| Crystal | Symmetry | Case | Functional | Result |
|---|---|---|---|---|
| RbAuC2 | P4/mmm, No. 123 | (110) surface plane, 6.3 Å film | PBEsol | valence band maximum below the vacuum level 4.75 eV |
| Fe3PdPtNi2 | P-1 | - | PBEsol | D(E) averaged from about 0.4 eV below to about 0.4 eV above E_F 1.022 states/eV per atom; spin polarisation in the vicinity of the Fermi level -43.06 %; largest single-site spin moment (m_max) 2.812 μB; E_mix (ref. Fe3Pt2Ni2 and Fe3Pd2Ni2, both C2/m) -2.326 meV/atom |